We ran r2SCAN+rVV10 on neutral oxygen at an interstitial site in MnCoPd6 in P4/mmm (32-site supercell) (remark: doubtful) and found that its net spin moment of the cell is 32.36 μB.
When a tantalum-for-gallium substitution in gallium(II) sulfide (GaS) in R-3m (1 out of 14) is calculated with AK13, the net spin moment of the cell is 1.996 μB and the largest spin moment on one atom is 1.386 μB.
We ran N12 on a gallium-for-lead substitution in pyrite-type lead dioxide (1 out of 8) and found that its net spin moment of the cell is 1.032 μB and its largest spin moment on one atom is 0.135 μB.
When an antimony-for-bismuth substitution in BiInMn2O6 in R3 (1 out of 4) is calculated with r2SCAN-L, the net spin moment of the cell is 34 μB and the largest spin moment on one atom is 4.397 μB.
When a radium-for-cesium substitution (10-fold site) in Cs3MnI5 in I4/mcm (1 out of 12) is calculated with HLE17 (remark: doubtful), the net spin moment of the cell is 0.205 μB and the largest spin moment on one atom is 4.382 μB.
When an iron-for-manganese substitution in lithium manganese silicate (Li2MnSiO4) in Pmn21 (1 out of 4) is calculated with vdW-DF-cx, the net spin moment of the cell is 19 μB and the largest spin moment on one atom is 4.438 μB.
We ran DFT-r2SCAN on the neutral lutetium vacancy (site 2 of 2) in lutetium(III) telluride (Lu2Te3) in Fddd (40-site supercell) (remark: doubtful) and found that its net spin moment of the cell is 0.258 μB and its largest spin moment on one atom is 0.071 μB.
We ran DFT-HSE06 on a gold-for-tungsten substitution in 2H-tungsten ditelluride in P63/mmc (1 out of 8) (remark: doubtful) and found that its net spin moment of the cell is 0.500 μB and its largest spin moment on one atom is 0.511 μB.
When a gold-for-magnesium substitution (site 2 of 3) in Mg3MoO6 in R3 (8.33% Au substitution) is calculated with PBEsol+U, the net spin moment of the cell is 1 μB and the largest spin moment on one atom is 0.430 μB.
We ran mBEEF on Pb substituting for Cu in BaCu2O2 in I41/amd (1 in 12) (remark: doubtful) and found that its net spin moment of the cell is 0.335 μB and its largest spin moment on one atom is 0.080 μB.
We ran PBEsol+D3(BJ) on a neutral Al vacancy in Al2TeSe4 in I4/m (28-atom cell) (remark: doubtful) and found that its net spin moment of the cell is 1.019 μB and its largest spin moment on one atom is 0.047 μB.
We ran WC on a niobium-for-indium substitution in wolframite indium tantalate in P2/c (1 out of 4) and found that its net spin moment of the cell is 2.002 μB and its largest spin moment on one atom is 1.206 μB.